First-principles data

an extra La atom in amorphous GeO2, charge 0, mean over cells' lowest sites by PBEsol on r2SCAN geometries (remark: not checked against measurements; a learned potential made the glass; charge or spin leaves the guest in some cells) => heat of solution relative to bulk La -4.61 eV, solution energy (atomic La reference) -9.36 eV